Computed values

* Ru(EtCp) adsorbed on Al-terminated RuAl(100): rev-vdW-DF2 shortest bond from adsorbate Ru to surface Al 2.50 Å, shortest bond from adsorbate Ru to surface Ru 2.94 Å, longest C-C bond length within the adsorbate 1.53 Å, longest Ru-C bond length within the adsorbate 2.27 Å